DFT results

At the r2SCAN molecular dynamics level, one impact of a neutral 50 eV Ar atom on clean Si0.5Ge0.5(100) with the p(2×2) buckled-dimer reconstruction (target at 0 K, bombarded at normal incidence, line of incidence 0.68 Å from Ge (4.4 Å below the surface) and 1.25 Å from Si (5.8 Å below), depth zero at the highest host atom, negative on the vacuum side) (remark: one trajectory, not a mean) shows a kinetic energy carried by the projectile 536.8 fs into the trajectory of 0.24 eV.
At the PBEsol (partly with r2SCAN force constants) + T-matrix and Boltzmann transport level, Co on Al's site in wurtzite AlN in P63mc (charge +2, no free-carrier scattering, 1e20 defects/cm³, 300 K, relaxation-time approximation) (remark: the same calculation in r2SCAN missed its lab check on dopants that give free carriers; the defect's scattering is probably a little low; from a small supercell, whose images affect the defect strongly) shows a phonon frequency at 50% thermal conductivity accumulation of 3.2 THz and a phonon mean free path (MFP) at which cumulative κ reaches 50% of the total of 530 nm.
At the r2SCAN ΔSCF level, an In atom (neighbours O at 2.10, 2.20, 2.20, 2.20 and 2.39 Å; H at 1.89 Å; nearest metal In at 3.04 Å; 1.89 Å from the defect) at an O vacancy holding one H (charge +1; as H on metal; the missing O was bonded to 3 In and 1 Ga; nearest metals In at 2.1 Å, In at 2.1 Å, Ga at 2.4 Å, In at 2.6 Å and In at 3.6 Å) in amorphous In-Ga oxide (In:Ga = 3:1) (remark: not checked against measurements; a learned potential made the glass; without the cell's charged background, about 0.2 eV higher per unit of positive charge) shows an In 3d binding energy relative to the average for indium in the defect-free film of 0.33 eV.
According to PBEsol ΔSCF on r2SCAN+rVV10 geometries, a surface Ge atom (bonded to 3 Ge, and to Ta of the adsorbate; 0.2 Å below the adsorbate-free surface's top heavy atom) beside reacted Ta(NMe2)5 (split into C8H24N4Ta (on Ge) and C2H6N (on Ge)) on bare Ge(100) p(2×2) surface with tilted dimers (surface coverage 0.78 nm⁻²) (remark: its lab check passed, but had no case like this; a 3p hole stands in for the 3d one; other products may be lower) has a Ge 3d5/2 binding energy (referenced to the vacuum level of the adsorbate-free surface, calibrated to one measured line) of 33.62 eV and a Ge 3d5/2 binding energy shift relative to the substrate peak of -0.21 eV.